compound; case; method; remark; total electron-impact ionization cross section at 20 eV [Å²]; total electron-impact ionization cross section at 30 eV [Å²]; total electron-impact ionization cross section at 50 eV [Å²]; total electron-impact ionization cross section at 70 eV [Å²]; total electron-impact ionization cross section at 100 eV [Å²]; total electron-impact ionization cross section at 200 eV [Å²]
gaseous TaF5; name: tantalum pentafluoride; binary-encounter-Bethe (BEB) theory on G0W0 levels//ωB97X-D3(BJ); not checked against measurements; 1.12; 3.98; 7.09; 8.55; 9.31; 8.70